Computed values

compound  space group  system  method  remark  result
w-BN  P63mc  -2.4% uniaxial strain along [11-20], other dimensions held  GFN1-xTB (tight binding)  -  strain energy per atom 10.07 meV/atom; uniaxial normal stress (compression negative) -23.31 GPa
GeS2  P42/nmc  -1.5% biaxial strain in the (001) plane  DFT-LDA  -  strain energy per atom 3.961 meV/atom; ⟨σ∥⟩ (tension positive) -2.078 GPa
α-Ti  P63/mmc  +1.5% biaxial strain in the (0001) plane, other dimensions held  MEAM (force field)  -  strain energy per atom 5.930 meV/atom; ⟨σ∥⟩ (tension positive) 3.468 GPa
AgSbSeTe  P3m1  -2% biaxial strain in the (0001) plane  MACE-MPA-0 (machine-learned potential)  -  strain energy per atom 4.765 meV/atom; ⟨σ∥⟩ (tension positive) -1.421 GPa
θ-alumina  C2/m  -0.8% uniaxial strain along [010]  PET-OMat-S (machine-learned potential)  -  strain energy per atom 0.702 meV/atom; uniaxial normal stress (compression negative) -2.882 GPa
Al2PAs  R3m  -1% uniaxial strain along [1-100]  PET-OMat-S (machine-learned potential)  -  strain energy per atom 0.799 meV/atom; uniaxial normal stress (compression negative) -1.140 GPa
cadmium fluoride  -  2D sheet, +3.2% uniaxial strain along a shortest lattice vector  PET-OMat-S (machine-learned potential)  -  strain energy per atom 4.090 meV/atom; uniaxial stress (tension positive) 1.117 N/m
YSc6N7  C2/m  -1% biaxial strain in the (010) plane  DFT (PBE)  -  strain energy per atom 3.317 meV/atom; ⟨σ∥⟩ (tension positive) -4.483 GPa
hcp Zn  P63/mmc  +2.25% biaxial strain in the (11-20) plane  DFT (r2SCAN)  doubtful  strain energy per atom 7.260 meV/atom
Na3Cl2Br  P-6m2  +1.5% biaxial strain in the (0001) plane  DFT (r2SCAN)  -  strain energy per atom 0.893 meV/atom; ⟨σ∥⟩ (tension positive) 0.838 GPa
VSnSe4  P2/m  -3% uniaxial strain along [010]  rVV10  doubtful  strain energy per atom 3.963 meV/atom
Hf2Zr3O10  I4/mmm  +1% biaxial strain in the (001) plane  MACE-MPA-0 (machine-learned potential)  -  strain energy per atom 4.079 meV/atom; ⟨σ∥⟩ (tension positive) 5.728 GPa
Ga3AsSb2  I-4m2  +1.2% uniaxial strain along [001]  MACE-MPA-0+D3(BJ) (machine-learned potential)  -  strain energy per atom 0.517 meV/atom; uniaxial normal stress (compression negative) 0.527 GPa
germanium monosulfide  -  2D sheet, +1.5% biaxial strain in its plane  DFT (PBE)  -  strain energy per atom 1.939 meV/atom; average in-plane stress σ2D (+ tensile, − compressive) 0.646 N/m
Mg6S3Te2Se  P31m  +1% biaxial strain in the (0001) plane  DFT-LDA  -  strain energy per atom 1.188 meV/atom; ⟨σ∥⟩ (tension positive) 0.746 GPa
SiGe  Ama2  +1.5% shear strain between [001] and [010]  rSCAN  -  strain energy per atom 1.132 meV/atom; shearing stress 1.133 GPa
Na5Cl3I2  C2/m  +1% biaxial strain in the (001) plane  DFT (PBE)  -  strain energy per atom 0.363 meV/atom; ⟨σ∥⟩ (tension positive) 0.344 GPa
La2NiZnO6  R-3  +1.5% uniaxial strain along [0001]  DFT (PBEsol)  -  strain energy per atom 1.529 meV/atom; uniaxial normal stress (compression negative) 3.000 GPa
Ti3MoN2  Imm2  -2% biaxial strain in the (100) plane  MACE-MPA-0 (machine-learned potential)  -  strain energy per atom 9.675 meV/atom; ⟨σ∥⟩ (tension positive) -6.443 GPa
BaPbZr2O6  Pmm2  +3% biaxial strain in the (100) plane, other dimensions held  MACE-MPA-0 (machine-learned potential)  -  strain energy per atom 23.00 meV/atom; ⟨σ∥⟩ (tension positive) 7.046 GPa
FeCoPtNi5  P4/mmm  -2.4% uniaxial strain along [110]  EAM (force field)  -  strain energy per atom 3.947 meV/atom; uniaxial normal stress (compression negative) -4.947 GPa
Fe3Co2Ni  Cmmm  +3% uniaxial strain along [100]  PET-OMat-S (machine-learned potential)  -  strain energy per atom 3.380 meV/atom; uniaxial normal stress (compression negative) 2.566 GPa
Ca3Ag3PAs2  P-6  -2.4% biaxial strain in the (0001) plane  r²SCAN+D3(BJ)-ATM  -  strain energy per atom 10.36 meV/atom; ⟨σ∥⟩ (tension positive) -3.494 GPa
ZrPdSi2  Pmn21  -1% uniaxial strain along [001]  PET-MAD-S 1.6 (machine-learned potential)  -  strain energy per atom 1.014 meV/atom; uniaxial normal stress (compression negative) -2.047 GPa